Calculated properties

When VCrMnGa (F$\bar{4}$3m) is calculated with r2SCAN meta-GGA (remark: metallic, and in good metals electrons carry most of the heat), the ratio of bulk modulus to shear modulus is 1.27, the longitudinal wave speed c$_L$ is 6.09 km/s, the shear-wave speed c$_s$ is 3.78 km/s, the Debye sound velocity v$_D$ is 4.16 km/s, the Θ$_D$ is 527 K and the minimum lattice thermal conductivity κ$_{min}$ is 1.4 W/(m·K). We ran r2SCAN+rVV10 on InOBr (Pmmn) and found that its ratio of bulk modulus to shear modulus is 1.66, its longitudinal wave speed c$_L$ is 3.50 km/s, its shear-wave speed c$_s$ is 2.02 km/s, its Debye sound velocity v$_D$ is 2.25 km/s, its Θ$_D$ is 242 K and its minimum lattice thermal conductivity κ$_{min}$ is 0.55 W/(m·K). When La4N2Se2S (C2/m) is calculated with r2SCAN meta-GGA, the ratio of bulk modulus to shear modulus is 2.20, the longitudinal wave speed c$_L$ is 3.99 km/s, the shear-wave speed c$_s$ is 2.12 km/s, the Debye sound velocity v$_D$ is 2.37 km/s, the Θ$_D$ is 243 K and the minimum lattice thermal conductivity κ$_{min}$ is 0.54 W/(m·K). When Ag$_2$AuSn$_4$ (C2/m) is calculated with r2SCAN meta-GGA (remark: metallic, and in good metals electrons carry most of the heat), the ratio of bulk modulus to shear modulus is 3.70, the longitudinal wave speed c$_L$ is 3.23 km/s, the shear-wave speed c$_s$ is 1.44 km/s, the Debye sound velocity v$_D$ is 1.63 km/s, the Θ$_D$ is 169 K and the minimum lattice thermal conductivity κ$_{min}$ is 0.42 W/(m·K).